[Sc(C4H5O6)(H2O)6]²⁺ dissolved in water, dodecahedral, singlet, ligand bound by 1 alcohol OH and 1 carboxyl O, protonated at alcohol O, carboxyl O and coordinated alcohol O; ligand, in any protonation state: L-tartrate; ωB97M-V/SMD//B3LYP-D4 with no outer waters; Sc IAO atomic charge 1.45 e; intrinsic atomic orbital charge on the L-tartrate ligand -0.44 e; mean IAO charge of the aqua ligands 0.17 e; IAO partial charge of the most positively charged hydrogen atom 0.439 e
P42/nmc tetragonal Hf0.5Zr0.5O2 containing 6.25% lanthanum and 3.12% tungsten on the metal sites, stress-free, one quasi-random Zr15Hf14La2WO64 cell; PBEsol (remark: not checked against measurements); smallest pseudocubic lattice constant 5.098 Å; intermediate pseudocubic lattice constant 5.124 Å; max(a_pc, b_pc, c_pc) 5.185 Å
theta-aluminum(III) oxide, Al-site Si, on the Al site with 4 O neighbours at a mean 1.77 Å, net spin 0 μB at charge +1 and 1 μB at charge 0; HSE06 (remark: one charge is never the lowest (negative U); from an extrapolated curve; such values missed their lab check); ΔE_rel at q = 0, initial geometry q = +1 2.09 eV; Huang–Rhys factor for lattice relaxation after the charge-state change +1 → 0, evaluated in charge state 0 31
bixbyite yttrium sesquioxide, O-site F paired with Y-site Ge, charge -1, spin 1/2, on the Y site with 6 O at a mean 2.28 Å, about C1 symmetry, nucleus: O with 1 Ge at 1.89 Å and 3 Y at 2.25 to 2.40 Å, 1.89 Å from the atom with the most spin; r²SCAN on HSE06 geometries; ¹⁷O C_Q -2.86 MHz; spin density integrated over the atom's Voronoi cell 0.052 electrons